Calculations on KAc2TaO6 (space group C2/m) with r2SCAN shifted to the HSE06 gap yield an onset of direct absorption at 1 per μm of 5.56 eV, a theoretical onset above band gap of 0.30 eV, an onset of direct absorption at 10 per μm of 6.20 eV, a direct absorption at 589 nm of 0.00 per μm and an efficiency of an ideal solar cell 0.5 μm thick by direct absorption of 0.0 %.
Calculations on SrCaAu (space group I4mm) with r2SCAN yield a resistivity times mean free path along worst axis of 17.0 ×10⁻¹⁶ Ω m².